{"compound": "TiMnRuSb", "space_group": "F4̄3m", "method": "DFT-r2SCAN", "bulk modulus B [GPa]": 218}
{"compound": "Tl₃PS₄ (thallium tetrathiophosphate)", "space_group": "I4̄3m", "method": "DFT-r2SCAN", "magnetic moment [Bohr magnetons per atom]": 0.0}
{"compound": "RePN₄", "space_group": "I4̄", "method": "r²SCAN+rVV10", "magnetic moment [Bohr magnetons per atom]": 0.0}
{"compound": "AgLa₂MnO₆", "space_group": "P2₁/c", "method": "DFT-PBE", "formation enthalpy [eV atom⁻¹]": -2.3}